Calculated properties

[DFT (LDA)] AgCuNb4 (P4mm) (remark: doubtful: it includes the strain energy of another functional's geometry): energy of mixing from Nb2Cu and Nb2Ag in the P4/nmm structure = 6.295 meV/atom